Relaxed structures from a DFT study of O on As's site at the antiphase boundary on (110) in GaAs (F-43m); after sliding sideways from the ideal structure

They can include metastable forms, forms that only their symmetry keeps from distorting, and reference structures, such as a clean host or a free molecule. Many lattices were held, and may come from another functional. Learned potentials proposed many of the starting structures, and made any amorphous part.

A periodic cell with the fault and a point defect at one site (107 As, 108 Ga and 1 O atoms, charge +1), relaxed in r2SCAN:
216
Lattice="0 11.3437 0 -12.0318 0 0 0 0 36.1827" pbc="T T T"
Ga -10.028 2.934 0.947
As -8.018 9.995 0.949
As -0.006 9.995 0.949
Ga -6.015 2.928 0.985
Ga -2.008 2.928 0.985
As -8.021 4.342 0.977
As -4.012 4.349 0.978
As -0.003 4.342 0.977
Ga -10.028 8.583 0.977
Ga -6.024 8.572 0.991
Ga -2 8.572 0.991
As -4.012 9.99 0.987
Ga -8.021 0.074 2.931
Ga -0.003 0.074 2.931
As -10.028 1.473 2.91
Ga -4.012 0.098 2.963
As -6.02 1.509 3
As -2.004 1.509 3
Ga -12.003 5.696 3.025
Ga -8.053 5.696 3.025
Ga -4.012 5.774 2.979
As -10.028 7.15 2.996
As -6.047 7.151 3.021
As -1.977 7.151 3.021
Ga -10.028 8.642 4.944
Ga -10.028 2.648 5.049
Ga -6.017 2.966 5
Ga -2.007 2.966 5
As -11.962 4.257 5.048
As -8.094 4.257 5.047
As -4.012 4.381 4.994
Ga -6.034 8.646 4.986
Ga -1.99 8.646 4.986
As -4.012 10.041 4.98
As -12.022 10.059 4.965
As -8.034 10.06 4.965
O -10.028 1.103 6.236
Ga -11.66 0.209 6.923
Ga -8.396 0.209 6.923
Ga -4.012 0.055 7.034
As -6.13 1.46 6.966
As -1.895 1.46 6.966
As -10.028 7.142 6.959
As -6.052 7.143 6.972
As -1.971 7.143 6.972
Ga -12.007 5.647 7.1
Ga -8.049 5.648 7.1
Ga -4.012 5.735 7.056
As -10.028 2.594 8.939
Ga -4.012 4.213 8.939
Ga -4.012 9.908 8.938
Ga -11.903 10.047 8.887
Ga -8.152 10.047 8.887
As -6.052 2.806 9.01
As -1.971 2.806 9.011
Ga -11.889 4.143 9.024
Ga -8.166 4.143 9.024
As -10.027 8.439 9.033
As -6.094 8.552 8.977
As -1.929 8.552 8.977
Ga -6.027 1.293 10.997
Ga -1.996 1.293 10.997
Ga -10.027 1.416 11.042
As -8.017 5.564 11.028
As -4.012 5.606 10.975
As -0.006 5.564 11.028
Ga -10.027 6.952 11.039
Ga -6.043 7.011 10.977
Ga -1.98 7.011 10.978
As -4.011 11.232 11.008
As -11.999 11.264 11.027
As -8.055 11.264 11.027
As -6.011 2.753 12.989
As -2.012 2.753 12.989
Ga -8.018 4.169 13.049
Ga -4.011 4.187 13
Ga -0.004 4.169 13.049
As -10.027 8.422 13.01
As -6.018 8.421 12.999
As -2.005 8.421 12.999
Ga -8.021 9.839 13.018
Ga -4.011 9.833 13.029
Ga -0.001 9.838 13.018
As -10.027 2.768 13.074
Ga -6.014 1.328 15.01
Ga -2.008 1.328 15.01
As -8.016 5.585 15.045
As -4.011 5.578 15.021
As -0.005 5.585 15.045
Ga -10.027 6.996 15.025
Ga -6.013 6.999 15.02
Ga -2.009 6.998 15.02
As -8.02 11.252 15.025
As -4.011 11.252 15.026
As -0.002 11.252 15.025
Ga -10.027 1.326 15.054
As -6.015 2.732 17.032
As -2.006 2.732 17.032
Ga -8.02 4.152 17.039
Ga -4.01 4.151 17.023
Ga -0.001 4.152 17.039
As -10.026 8.409 17.037
As -6.013 8.408 17.035
As -2.008 8.408 17.036
Ga -8.019 9.826 17.026
Ga -4.01 9.827 17.03
Ga -0.002 9.826 17.026
As -10.026 2.735 17.062
Ga -6.016 1.305 19.044
Ga -2.005 1.305 19.044
As -8.02 5.561 19.044
As -4.01 5.557 19.033
As 0 5.561 19.044
Ga -10.026 6.979 19.046
Ga -6.014 6.977 19.045
Ga -2.007 6.978 19.045
As -8.02 11.23 19.038
As -4.01 11.233 19.039
As 0 11.23 19.038
Ga -10.026 1.305 19.062
Ga -8.02 4.13 21.038
Ga -4.01 4.129 21.031
Ga 0 4.13 21.038
Ga -8.019 9.8 21.033
Ga -4.01 9.802 21.034
Ga -0.001 9.8 21.033
As -10.026 2.712 21.08
As -6.015 2.711 21.068
As -2.005 2.711 21.068
As -10.026 8.383 21.07
As -6.014 8.382 21.069
As -2.006 8.382 21.069
As -4.01 5.515 23.048
As -8.02 11.188 23.048
As -4.01 11.188 23.05
As 0 11.188 23.048
Ga -10.026 1.256 23.07
Ga -6.015 1.257 23.063
Ga -2.005 1.257 23.063
As -8.02 5.517 23.052
As 0 5.517 23.052
Ga -10.026 6.929 23.065
Ga -6.014 6.929 23.065
Ga -2.005 6.929 23.065
As -10.026 2.76 25.047
As -6.015 2.76 25.045
As -2.005 2.76 25.045
As -10.026 8.433 25.045
As -6.015 8.432 25.046
As -2.005 8.432 25.046
Ga -8.02 4.217 25.144
Ga -4.01 4.217 25.141
Ga 0 4.217 25.144
Ga -8.02 9.889 25.141
Ga -4.01 9.89 25.143
Ga 0 9.889 25.141
Ga -8.021 0.032 27.043
Ga -4.01 0.031 27.046
Ga 0 0.032 27.043
Ga -8.02 5.703 27.046
Ga -4.01 5.703 27.044
Ga 0 5.703 27.046
As -10.026 1.489 27.142
As -6.016 1.489 27.142
As -2.005 1.489 27.142
As -10.026 7.16 27.141
As -6.015 7.16 27.142
As -2.006 7.16 27.142
Ga -10.027 2.994 29.119
Ga -6.016 2.993 29.123
Ga -2.006 2.993 29.123
As -8.021 4.405 29.139
As -4.011 4.404 29.137
As -0.001 4.405 29.14
Ga -10.027 8.663 29.122
Ga -6.016 8.663 29.123
Ga -2.006 8.663 29.123
As -8.021 10.074 29.134
As -4.011 10.076 29.139
As 0 10.074 29.134
Ga -8.022 0.12 31.146
Ga -0.001 0.12 31.146
As -10.027 1.538 31.109
As -6.017 1.537 31.118
As -2.006 1.537 31.118
As -10.027 7.208 31.117
As -6.016 7.209 31.119
As -2.007 7.209 31.119
Ga -4.011 0.12 31.154
Ga -8.021 5.791 31.157
Ga -4.011 5.79 31.153
Ga -0.002 5.791 31.157
Ga -10.027 2.943 33.129
Ga -6.016 2.939 33.143
Ga -2.007 2.939 33.143
As -4.011 4.356 33.147
Ga -10.027 8.616 33.138
Ga -6.016 8.616 33.141
Ga -2.007 8.616 33.141
As -8.021 10.032 33.139
As -4.011 10.033 33.15
As -0.002 10.032 33.139
As -8.02 4.359 33.152
As -0.002 4.359 33.152
Ga -8.02 0.095 35.144
Ga -0.003 0.095 35.144
As -10.027 1.511 35.129
As -10.027 7.182 35.143
As -6.014 7.182 35.147
As -2.01 7.182 35.147
Ga -4.012 0.083 35.167
As -6.013 1.51 35.154
As -2.01 1.51 35.154
Ga -8.02 5.77 35.16
Ga -4.012 5.764 35.153
Ga -0.003 5.77 35.16

A periodic cell with the fault and a point defect at one site (107 As, 108 Ga and 1 O atoms, charge +1), relaxed in r2SCAN:
216
Lattice="0 11.3437 0 -12.0318 0 0 0 0 36.1827" pbc="T T T"
Ga -10.022 2.971 0.94
Ga -2.009 2.971 0.94
Ga -6.016 2.989 0.957
As -8.023 4.402 0.96
As -4.009 4.402 0.96
As 0 4.37 0.999
Ga -10.06 8.598 1.005
Ga -1.972 8.598 1.004
Ga -6.016 8.677 0.98
As 0 10.05 0.957
As -8.056 10.058 0.999
As -3.975 10.058 0.998
Ga 0 0.146 2.923
Ga -8.034 0.181 2.971
Ga -3.997 0.182 2.971
As -10.065 1.603 2.982
As -6.015 1.582 2.983
As -1.966 1.603 2.982
Ga -8.015 5.826 2.957
Ga -4.016 5.826 2.957
As -10.083 7.141 3.049
As -1.949 7.142 3.049
As -6.016 7.247 2.982
Ga -0.001 5.573 3.14
O 0 4.205 4.635
Ga -10.296 3.165 4.885
Ga -1.735 3.166 4.884
As -8.11 4.426 4.946
As -3.921 4.426 4.946
As 0.001 10.119 4.948
Ga -6.015 3.017 4.977
Ga -10.04 8.701 4.951
Ga -6.015 8.701 4.966
Ga -1.991 8.701 4.951
As -8.03 10.106 4.953
As -4 10.106 4.953
As -6.015 1.517 6.943
As -10.098 1.604 6.876
As -1.932 1.605 6.876
As -10 7.204 6.93
As -6.015 7.187 6.925
As -2.03 7.204 6.93
Ga -8.07 0.117 7.004
Ga -3.96 0.117 7.003
Ga 0.001 0.069 7.046
Ga -8.015 5.715 7.035
Ga -4.016 5.716 7.035
Ga 0 5.842 7.255
Ga -8.013 4.244 8.941
Ga -4.017 4.244 8.941
Ga 0 9.919 8.941
Ga -8.046 9.951 8.916
Ga -3.985 9.952 8.916
As -10.007 2.761 9.035
As -6.015 2.776 9.046
As -2.023 2.761 9.035
Ga 0.001 4.133 8.983
As -10.033 8.456 9.049
As -6.015 8.497 8.999
As -1.998 8.456 9.049
Ga -10.026 1.246 11.024
Ga -2.006 1.246 11.024
Ga -6.016 1.26 11.018
As -8.009 5.531 11.031
As -4.022 5.531 11.031
As 0 5.538 11.012
Ga -10.014 6.936 11.023
Ga -2.018 6.936 11.022
Ga -6.016 6.969 10.995
As -8.02 11.187 11.037
As -4.012 11.187 11.037
As 0 11.185 11.043
As -10.023 2.703 13.006
As -6.016 2.696 13.015
As -2.01 2.703 13.005
Ga -8.015 4.122 13.042
Ga -4.018 4.122 13.042
Ga 0 4.113 13.03
As -10.027 8.367 13.021
As -6.016 8.37 13.015
As -2.006 8.367 13.02
Ga -8.021 9.784 13.048
Ga -4.012 9.784 13.048
Ga 0 9.783 13.052
Ga -10.027 1.278 15.03
Ga -6.017 1.275 15.035
Ga -2.007 1.278 15.03
As -8.021 5.527 15.043
As -4.012 5.527 15.043
As -0.001 5.527 15.031
Ga -10.027 6.942 15.037
Ga -6.017 6.944 15.034
Ga -2.007 6.943 15.037
As -8.023 11.202 15.041
As -4.01 11.202 15.041
As -0.001 11.204 15.041
As -10.027 2.687 17.042
As -6.017 2.686 17.046
As -2.007 2.687 17.042
Ga -8.021 4.105 17.047
Ga -4.013 4.105 17.047
Ga -0.001 4.104 17.04
As -10.029 8.359 17.044
As -6.017 8.361 17.042
As -2.006 8.359 17.044
Ga -8.023 9.778 17.045
Ga -4.011 9.778 17.045
Ga -0.001 9.779 17.046
As -8.022 5.52 19.045
As -4.012 5.52 19.045
As -0.001 5.519 19.041
As -8.023 11.191 19.045
As -4.012 11.191 19.045
As -0.001 11.191 19.046
Ga -10.028 1.264 19.058
Ga -6.017 1.263 19.06
Ga -2.007 1.264 19.058
Ga -10.028 6.936 19.059
Ga -6.017 6.938 19.058
Ga -2.006 6.936 19.059
Ga -8.022 4.097 21.046
Ga -4.013 4.097 21.046
Ga -0.002 4.097 21.044
Ga -8.023 9.768 21.046
Ga -4.012 9.768 21.046
Ga -0.002 9.768 21.046
As -10.028 2.68 21.071
As -6.017 2.68 21.073
As -2.007 2.68 21.071
As -10.028 8.351 21.073
As -6.017 8.352 21.072
As -2.007 8.351 21.073
As -0.002 11.168 23.05
Ga -10.028 1.235 23.073
Ga -6.017 1.235 23.075
Ga -2.007 1.235 23.073
As -8.022 5.496 23.05
As -4.012 5.496 23.05
As -0.002 5.496 23.051
Ga -10.028 6.906 23.075
Ga -6.017 6.907 23.074
Ga -2.007 6.906 23.075
As -8.023 11.168 23.05
As -4.012 11.168 23.05
As -10.028 2.753 25.044
As -6.017 2.752 25.045
As -2.007 2.753 25.044
As -10.028 8.424 25.046
As -6.017 8.425 25.043
As -2.007 8.424 25.046
Ga -8.022 4.208 25.148
Ga -4.013 4.208 25.148
Ga -8.023 9.88 25.149
Ga -4.012 9.88 25.149
Ga -0.002 9.879 25.147
Ga -0.002 4.208 25.151
Ga -8.023 0.034 27.043
Ga -4.011 0.034 27.043
Ga -0.001 0.034 27.04
Ga -8.022 5.707 27.041
Ga -4.013 5.707 27.041
Ga -0.001 5.706 27.048
As -10.029 1.49 27.146
As -6.017 1.489 27.148
As -2.006 1.49 27.146
As -10.028 7.161 27.149
As -6.017 7.164 27.147
As -2.007 7.161 27.149
Ga -10.028 3.009 29.113
Ga -6.017 3.007 29.116
Ga -2.006 3.009 29.113
As -8.022 4.418 29.14
As -4.012 4.418 29.14
Ga -10.028 8.677 29.12
Ga -6.017 8.681 29.116
Ga -2.006 8.677 29.12
As -8.024 10.09 29.143
As -4.01 10.09 29.143
As -0.001 10.089 29.14
As -0.001 4.42 29.15
Ga -8.024 0.147 31.146
Ga -4.01 0.147 31.146
Ga -0.001 0.149 31.139
As -10.028 1.567 31.116
As -6.017 1.562 31.12
As -2.006 1.567 31.116
Ga -8.019 5.814 31.145
Ga -4.014 5.814 31.145
As -10.026 7.231 31.125
As -6.017 7.234 31.117
As -2.007 7.231 31.125
Ga -0.001 5.816 31.161
Ga -10.025 2.982 33.127
Ga -6.016 2.965 33.139
Ga -2.007 2.982 33.127
As -8.016 4.394 33.149
As -4.017 4.394 33.149
Ga -10.027 8.651 33.133
Ga -6.016 8.65 33.126
Ga -2.005 8.651 33.133
As -8.022 10.065 33.146
As -4.011 10.065 33.146
As 0 10.066 33.137
As 0 4.397 33.174
Ga 0 0.132 35.132
As -10.025 1.548 35.132
As -2.007 1.548 35.132
Ga -8.014 5.817 35.142
Ga -4.018 5.818 35.142
Ga -8.031 0.118 35.154
Ga -4.001 0.118 35.154
As -6.016 1.535 35.159
Ga 0 5.822 35.178
As -10.024 7.228 35.153
As -2.008 7.228 35.153
As -6.016 7.25 35.153

A periodic cell with the fault and a point defect at one site (107 As, 108 Ga and 1 O atoms, charge +1), relaxed in r2SCAN:
216
Lattice="0 11.3437 0 -12.0318 0 0 0 0 36.1827" pbc="T T T"
Ga -10.027 3.021 0.967
Ga -6.008 2.997 0.957
Ga -2.001 2.991 0.968
As -8.015 4.414 0.954
As -4.008 4.415 0.961
Ga -10.074 8.612 1.019
Ga -6.007 8.691 0.976
Ga -1.995 8.659 0.982
As -8.053 10.049 0.974
As -3.985 10.108 0.997
As -0.003 10.089 0.979
As -0.013 4.413 1.101
Ga -7.981 0.135 2.949
Ga -8.043 5.835 2.934
Ga -4.05 5.851 2.942
Ga -3.96 0.215 2.988
Ga -0.011 0.157 2.979
As -10.015 1.56 2.961
As -5.995 1.583 2.977
As -1.936 1.675 3.045
As -2.032 7.239 3.015
As -6.046 7.265 2.98
As -10.11 7.153 3.062
Ga -0.121 5.711 3.228
O -0.386 4.678 4.918
Ga -9.662 2.788 5.002
Ga -5.936 2.99 4.984
Ga -1.824 3.292 4.96
As -7.945 4.461 4.964
As -3.977 4.475 4.952
Ga -10.025 8.679 4.98
Ga -6.013 8.702 4.977
Ga -2.031 8.707 4.979
As -8.025 10.096 4.954
As -4.013 10.13 4.96
As -0.001 10.092 4.962
Ga -0.108 5.535 6.735
As -1.937 1.627 6.877
As -10.089 7.092 6.861
As -6.035 7.193 6.943
As -2.026 7.156 6.899
Ga -7.981 0.023 7.047
Ga -0.042 0.043 7.043
Ga -3.941 0.108 7.023
As -10.027 1.463 6.995
As -5.991 1.501 6.957
Ga -8.035 5.731 7.075
Ga -4.042 5.736 7.056
Ga -0.016 4.17 8.805
Ga -4.012 4.228 8.941
Ga -8.041 9.853 8.932
Ga -3.958 9.918 8.914
Ga -0.005 9.882 8.934
As -2.014 2.755 9.043
Ga -8.005 4.225 8.954
As -10.06 8.381 8.975
As -1.988 8.405 9.014
As -5.991 8.468 9.027
As -10.016 2.774 9.051
As -6.011 2.763 9.054
As -12.028 5.492 10.917
Ga -10.031 1.233 11.02
Ga -6.02 1.223 11.008
Ga -2.006 1.227 11.016
As -8.013 5.519 11.033
As -4.012 5.506 11.034
Ga -10.033 6.91 10.986
Ga -6.004 6.934 11.009
Ga -2 6.904 10.998
As -8.035 11.155 11.018
As -4.007 11.162 11.029
As 0.001 11.161 11.03
As -10.026 2.685 13.001
As -6.02 2.669 13.003
As -2.005 2.681 12.997
Ga -8.016 4.1 13.035
Ga -4.016 4.092 13.036
Ga -0.001 4.1 12.968
As -10.031 8.341 12.994
As -2.001 8.341 12.998
As -6.017 8.354 13.014
Ga -8.028 9.762 13.036
Ga -4.006 9.76 13.039
Ga 0.001 9.762 13.041
Ga -10.03 1.261 15.024
Ga -6.019 1.253 15.026
Ga -2.004 1.261 15.023
As -8.022 5.509 15.035
As -4.014 5.507 15.033
As -0.002 5.503 14.991
Ga -10.031 6.923 15.016
Ga -6.018 6.927 15.03
Ga -2.006 6.923 15.019
As -8.028 11.183 15.029
As -4.008 11.184 15.03
As -0.001 11.184 15.032
As -10.03 2.674 17.034
As -6.019 2.67 17.036
As -2.008 2.674 17.033
Ga -8.023 4.09 17.04
Ga -4.015 4.09 17.039
Ga -0.003 4.092 17.014
As -10.031 8.341 17.028
As -6.019 8.347 17.036
As -2.007 8.341 17.03
Ga -8.027 9.762 17.035
Ga -4.011 9.763 17.036
Ga -0.003 9.762 17.037
As -8.025 5.509 19.038
As -4.015 5.509 19.038
As -0.004 5.507 19.023
Ga -10.031 6.925 19.048
Ga -2.009 6.925 19.049
As -8.027 11.179 19.036
As -4.013 11.18 19.036
As -0.004 11.179 19.037
Ga -10.032 1.254 19.052
Ga -6.02 1.252 19.052
Ga -2.008 1.255 19.051
Ga -6.02 6.927 19.053
Ga -8.025 4.091 21.041
Ga -4.015 4.091 21.041
Ga -0.004 4.092 21.034
Ga -8.027 9.762 21.04
Ga -4.014 9.762 21.04
Ga -0.004 9.762 21.041
As -10.031 2.674 21.065
As -6.02 2.672 21.066
As -2.009 2.674 21.065
As -10.032 8.343 21.064
As -6.02 8.346 21.067
As -2.009 8.343 21.065
As -8.026 5.494 23.046
As -4.016 5.494 23.045
As -0.005 5.493 23.045
As -8.027 11.166 23.045
As -4.014 11.166 23.045
As -0.005 11.165 23.046
Ga -10.032 1.234 23.071
Ga -6.021 1.232 23.071
Ga -2.009 1.234 23.07
Ga -10.032 6.904 23.07
Ga -6.021 6.906 23.071
Ga -2.01 6.904 23.07
As -10.032 2.755 25.043
As -6.021 2.754 25.042
As -2.01 2.755 25.043
As -10.032 8.425 25.043
As -6.021 8.428 25.041
As -2.01 8.426 25.043
Ga -8.026 4.211 25.146
Ga -4.016 4.211 25.146
Ga -8.028 9.883 25.146
Ga -4.014 9.883 25.146
Ga -0.005 9.882 25.147
Ga -0.005 4.211 25.151
Ga -8.028 0.041 27.041
Ga -4.014 0.041 27.041
Ga -0.005 0.041 27.04
Ga -8.026 5.713 27.039
Ga -4.017 5.713 27.039
As -10.033 1.498 27.15
As -6.021 1.495 27.148
As -2.009 1.498 27.149
Ga -0.005 5.711 27.052
As -6.021 7.171 27.147
As -2.011 7.168 27.15
As -10.032 7.168 27.151
Ga -10.033 3.02 29.119
Ga -6.021 3.017 29.115
Ga -2.01 3.02 29.118
As -8.026 4.429 29.142
As -4.017 4.429 29.142
Ga -10.034 8.688 29.121
Ga -6.021 8.693 29.115
Ga -2.009 8.688 29.119
As -8.029 10.101 29.145
As -4.014 10.102 29.145
As -0.005 10.101 29.145
As -0.005 4.432 29.163
Ga -8.03 0.161 31.147
Ga -4.013 0.161 31.148
Ga -0.004 0.163 31.145
As -10.033 1.584 31.128
As -6.022 1.575 31.122
As -2.009 1.582 31.125
Ga -8.025 5.831 31.144
Ga -4.018 5.829 31.145
As -10.033 7.246 31.131
As -2.011 7.246 31.127
As -6.021 7.251 31.121
Ga -0.006 5.829 31.179
Ga -10.033 3.003 33.141
Ga -6.023 2.988 33.136
Ga -2.008 2.998 33.138
Ga -10.036 8.666 33.14
Ga -6.019 8.672 33.129
Ga -2.006 8.665 33.135
As -0.004 10.086 33.15
As -8.023 4.416 33.152
As -4.018 4.41 33.15
As -0.006 4.419 33.206
As -8.031 10.083 33.152
As -4.011 10.083 33.152
Ga -0.005 0.156 35.146
Ga -8.017 5.844 35.141
Ga -4.015 5.832 35.142
Ga -8.042 0.146 35.155
Ga -4.01 0.151 35.151
As -10.037 1.582 35.158
As -6.026 1.559 35.153
As -2.01 1.574 35.151
Ga -0.006 5.833 35.23
As -10.034 7.245 35.167
As -2.008 7.249 35.16
As -6.01 7.265 35.152

A periodic cell with the fault and a point defect at one site (107 As, 108 Ga and 1 O atoms, charge +1), relaxed in r2SCAN:
216
Lattice="0 11.3437 0 -12.0318 0 0 0 0 36.1827" pbc="T T T"
Ga -10.024 2.98 0.955
Ga -6.015 2.992 0.957
Ga -2.006 2.98 0.955
As -8.021 4.405 0.961
As -4.009 4.405 0.961
As 0.001 4.383 1.038
Ga -10.059 8.612 1.003
Ga -1.972 8.612 1.003
Ga -6.015 8.69 0.987
As -8.058 10.073 1.005
As -3.972 10.073 1.005
As 0.001 10.065 0.966
Ga 0.001 0.155 2.94
Ga -8.042 0.195 2.983
Ga -3.988 0.195 2.983
As -10.076 1.629 3.008
As -6.015 1.583 2.982
As -1.954 1.629 3.009
Ga -8.013 5.827 2.956
Ga -4.018 5.827 2.956
As -10.073 7.156 3.045
As -1.958 7.156 3.045
As -6.015 7.251 2.983
Ga 0 5.619 3.174
O 0 4.33 4.802
Ga -10.276 3.184 4.936
Ga -1.753 3.185 4.936
As -8.094 4.429 4.948
As -3.936 4.428 4.948
Ga -6.015 3.006 4.979
Ga -10.034 8.695 4.959
Ga -6.015 8.702 4.967
Ga -1.997 8.696 4.959
As -8.031 10.106 4.954
As -4 10.107 4.954
As 0.001 10.111 4.951
As -6.016 1.507 6.944
As -10.094 1.591 6.889
As -1.937 1.591 6.888
As -10.024 7.15 6.892
As -6.016 7.185 6.923
As -2.008 7.15 6.891
Ga -8.066 0.104 7.008
Ga -3.965 0.105 7.007
Ga 0 0.059 7.047
Ga -8.012 5.715 7.035
Ga -4.02 5.715 7.035
Ga -0.001 5.651 6.99
Ga 0 4.126 8.917
Ga -8.013 4.233 8.936
Ga -4.019 4.233 8.936
Ga -8.06 9.919 8.905
Ga -3.973 9.919 8.904
Ga -0.001 9.892 8.928
As -10.008 2.751 9.039
As -6.016 2.766 9.045
As -2.024 2.751 9.038
As -10.047 8.413 9.01
As -1.987 8.413 9.01
As -6.017 8.486 8.997
Ga -10.028 1.227 11.018
Ga -6.017 1.234 11.005
Ga -2.006 1.228 11.018
As -8.011 5.518 11.025
As -4.023 5.518 11.025
As -0.001 5.515 10.963
Ga -10.021 6.917 11.001
Ga -2.013 6.917 11.001
Ga -6.017 6.954 10.991
As -8.026 11.163 11.023
As -4.008 11.163 11.023
As -0.001 11.163 11.03
As -10.025 2.688 12.996
As -6.018 2.675 13.002
As -2.01 2.688 12.996
Ga -8.015 4.104 13.031
Ga -4.02 4.104 13.031
Ga -0.002 4.1 12.994
As -10.03 8.348 13.003
As -2.005 8.348 13.003
As -6.018 8.356 13.009
Ga -8.025 9.766 13.038
Ga -4.01 9.767 13.038
Ga -0.002 9.766 13.042
Ga -10.029 1.265 15.022
Ga -6.018 1.259 15.025
Ga -2.006 1.265 15.022
As -8.022 5.511 15.033
As -4.014 5.511 15.033
As -0.002 5.509 15.006
Ga -10.029 6.927 15.022
Ga -6.018 6.929 15.026
Ga -2.007 6.927 15.022
As -8.026 11.188 15.03
As -4.01 11.188 15.03
As -0.002 11.189 15.031
As -10.029 2.676 17.033
As -6.018 2.673 17.036
As -2.007 2.676 17.033
Ga -8.022 4.092 17.039
Ga -4.014 4.092 17.039
Ga -0.002 4.093 17.023
As -10.03 8.345 17.031
As -6.018 8.349 17.033
As -2.006 8.345 17.031
Ga -8.025 9.765 17.035
Ga -4.011 9.765 17.036
Ga -0.002 9.766 17.037
As -8.023 5.51 19.037
As -4.013 5.51 19.037
As -0.002 5.508 19.028
Ga -10.029 6.926 19.05
Ga -2.007 6.926 19.05
As -8.024 11.18 19.036
As -4.011 11.18 19.036
As -0.002 11.18 19.037
Ga -10.029 1.254 19.051
Ga -6.018 1.253 19.052
Ga -2.006 1.254 19.051
Ga -6.018 6.928 19.051
Ga -8.022 4.09 21.04
Ga -4.013 4.09 21.04
Ga -0.002 4.09 21.036
Ga -8.024 9.761 21.04
Ga -4.011 9.761 21.04
Ga -0.002 9.761 21.04
As -10.028 2.673 21.064
As -6.018 2.671 21.066
As -2.007 2.673 21.064
As -10.029 8.343 21.065
As -6.017 8.345 21.065
As -2.006 8.343 21.065
As -8.022 5.491 23.045
As -4.012 5.491 23.045
As -0.001 5.49 23.045
As -8.023 11.163 23.045
As -4.011 11.163 23.045
As -0.001 11.163 23.045
Ga -10.028 1.231 23.069
Ga -6.017 1.23 23.07
Ga -2.006 1.231 23.069
Ga -10.028 6.901 23.07
Ga -6.017 6.903 23.069
Ga -2.006 6.901 23.07
As -6.016 2.749 25.041
As -10.027 2.751 25.041
As -2.006 2.751 25.041
As -10.027 8.421 25.042
As -6.016 8.423 25.04
As -2.006 8.421 25.042
Ga -8.021 4.206 25.145
Ga -4.012 4.206 25.145
Ga 0 4.206 25.148
Ga -8.023 9.878 25.145
Ga -4.01 9.878 25.146
Ga -0.001 9.878 25.145
Ga -8.022 0.034 27.04
Ga -4.01 0.034 27.04
Ga 0 0.034 27.038
Ga -8.02 5.707 27.038
Ga -4.012 5.707 27.038
Ga 0 5.705 27.048
As -10.027 1.491 27.146
As -6.016 1.489 27.146
As -2.005 1.491 27.146
As -10.026 7.162 27.148
As -6.016 7.165 27.146
As -2.006 7.162 27.148
Ga -10.027 3.011 29.115
Ga -6.016 3.009 29.115
Ga -2.005 3.012 29.115
As -8.021 4.421 29.14
As -4.011 4.421 29.14
Ga -10.027 8.68 29.119
Ga -6.016 8.684 29.115
Ga -2.004 8.679 29.119
As -8.023 10.093 29.144
As -4.009 10.093 29.144
As 0 10.092 29.141
As 0 4.422 29.155
Ga -8.023 0.152 31.147
Ga -4.008 0.152 31.147
Ga 0 0.154 31.141
As -10.027 1.573 31.121
As -6.016 1.566 31.121
As -2.004 1.573 31.121
Ga -8.018 5.818 31.145
Ga -4.013 5.818 31.145
As -10.025 7.235 31.126
As -6.016 7.239 31.119
As -2.006 7.235 31.126
Ga 0 5.819 31.169
Ga -10.025 2.989 33.134
Ga -6.015 2.971 33.14
Ga -2.006 2.989 33.134
Ga -10.028 8.656 33.134
Ga -6.015 8.657 33.129
Ga -2.003 8.656 33.134
As -8.022 10.072 33.15
As -4.008 10.071 33.15
As 0 10.073 33.141
As -8.014 4.402 33.152
As -4.016 4.402 33.152
As 0.001 4.405 33.189
Ga 0.001 0.14 35.137
As -10.026 1.558 35.142
As -2.004 1.558 35.142
Ga -8.012 5.826 35.145
Ga -4.019 5.826 35.145
Ga -8.031 0.127 35.157
Ga -3.999 0.127 35.157
As -6.015 1.541 35.159
Ga 0 5.83 35.2
As -10.024 7.236 35.157
As -2.007 7.236 35.157
As -6.015 7.261 35.159
